Calculated properties

According to DFT (r2SCAN), hexagonal BN (space group P-6m2) has a mean electron effective mass of 0.79 electron masses.
At the PET-OMAD-S (machine-learned potential) level, orthorhombic TaNbP2 (space group Imm2) (33% unlike-species pairs, Imm2 ordering) shows an energy relative to the Imm2 order with 17% unlike pairs of -1.056 meV/atom.